Simulation summary

| crystal | space group | case | theory | electron affinity [eV] |
|---|---|---|---|---|
| SrCuBi | R3m | (11-20) surface, 6.9 Å film | r²SCAN | 3.46 |